First-principles data

At the transition-state theory on HSE06-D3(BJ)//r²SCAN+rVV10 level, H2 adsorbed on amorphous SiO2 with 4.1 OH per nm², carrying the product of O-H* + MoO2Br2 → O-MoO2Br* + HBr (supercell area 1.45 nm², p_gas = 10 Pa) (remark: not checked against measurements; one patch of a glass that a learned potential made; the slab has a lower form) shows a log10 θ_mol,eq (fractional, non-reactive) at 250 °C of -7.1.
At the harmonic transition-state theory on r²SCAN+rVV10//rev-vdW-DF2 level, the reaction cyclo[CH(SiCl)CHCHCHCH]* → (Cp)* + SiCl* on Ni/Si-terminated NiSi(010) (axes b < a < c) (remark: the same calculation in rev-vdW-DF2 missed its lab check on barriers) shows a log10(kf/s⁻¹) at 200 °C of 5.5, a log10(kf/s⁻¹) at 300 °C of 6.9, a log10(kf/s⁻¹) at 400 °C of 7.9 and a base-10 logarithm of the per-site reverse rate constant in s⁻¹ at 300 °C and unit coverages of 4.0.
According to r²SCAN+rVV10, an S atom (bonded to 2 C, and to Mo of the surface) of intact adsorbed thiophene on clean Mo(110) (surface concentration Γ = 0.89 nm⁻²) (remark: at best metastable, as a reacted form is lower) has a shortest S–C bond of 1.81 Å, a distance from S to its farthest bonded C neighbor of 1.86 Å, a S–Mo(surf) bond length of 2.46 Å and a height above the topmost non-hydrogen atom of the adsorbate-free surface of 2.4 Å.
According to rev-vdW-DF2//r²SCAN+rVV10, H2 adsorbed on a full inhibitor layer of butanal (bound by butanal → C4H7O* + ½ H2; 3.8 per nm²) on clean Ru(0001) (simulation cell cross-section 1.57 nm²) (remark: r2SCAN+rVV10 missed its lab check on layers' densities and losses; includes a rearrangement of the surface; the adsorbed molecule has a nearly broken bond) has a ΔE_ads for the molecularly adsorbed state (negative = stable) of -0.19 eV.